Simulation summary

| Formula | Symmetry | Case | Theory | Remark | Result |
|---|---|---|---|---|---|
| Ti3GeO8 | P2 | neutral Ti vacancy (site 1 of 3), 24-atom cell | hybrid DFT (HSE06) | - | theoretical width of the largest electronic gap close to EF 1.635 eV; theoretical energy gap between occupied and unoccupied states 1.635 eV; net spin magnetisation per cell 4 μ_B; largest local magnetic moment (spin contribution) 0.799 μ_B |
| Pb₄S₂SeTe | Pm | neutral Se vacancy (V_Se), simulation box of 32 atoms | DD-RSH-CAM | doubtful | theoretical width of the largest electronic gap close to EF 0.390 eV; theoretical energy gap between occupied and unoccupied states 0.390 eV |
| Al8PAs3Sb4 | Pm | - | r²SCAN+D3(BJ)-ATM | - | theoretical width of the largest electronic gap close to EF 0.985 eV; theoretical energy gap between occupied and unoccupied states 0.985 eV |
| Y₃O₄Cl | Cmcm | S at the O position (S_O) (site 1 of 3), substitution level 1/16 | DFT-PBEsol | - | theoretical width of the largest electronic gap close to EF 3.670 eV; theoretical energy gap between occupied and unoccupied states 3.670 eV |